A neutral Ge-site vacancy (site 5 of 5) in monoclinic SnGe7 [C2/m, #12] (32 atoms per supercell) was studied in DFT-r2SCAN (remark: doubtful: a label or description may not fit the structure that was computed), where its DOS within ~0.4 eV of EF equals 0.166 states/eV per atom. A neutral Ba-site vacancy (next to 3 Ag and 4 Ga) in orthorhombic Ba4Ag3Ga [Pmm2, #25] (32 atoms per supercell) was studied in BLYP, where its DOS within ~0.4 eV of EF equals 0.759 states/eV per atom.